DFT (PBEsol) run on Zr4Ta2SiC4 (space group C2/m, No. 12) finished: polycrystalline P-wave velocity = 6.405 km s⁻¹, aggregate shear-wave velocity VS = 3.767 km s⁻¹, Debye temperature ΘD from the average sound velocity = 512.6 K
HSE06 hybrid DFT run on AgIBr2 (space group C2/m, No. 12), (100) face, film thickness 3.7 Å finished: calculated band-gap energy = 1.98 eV
DFT (PBEsol) run on Sr2Pt3GaSi4 (space group C222, No. 21), Ge at the Si position (Ge_{Si}) (site 1 of 3), 1 of 12 replaced finished: energy of substitution = 0.41 eV
HSE06 hybrid DFT run on Sc2ZrN2 (space group R-3m), (11-20) surface, 11.2 Å film finished: N(E) within ~0.2 eV of EF = 0.387 states/eV per atom